Q: What does r2SCAN give for DyRh2B2 (I4/mmm)?
A: The formation enthalpy is -0.8 eV atom⁻¹.

Q: What does r2SCAN give for the MnFeB (1 1 1) surface (Fmmm)?
A: The workfunction is 3.8 eV.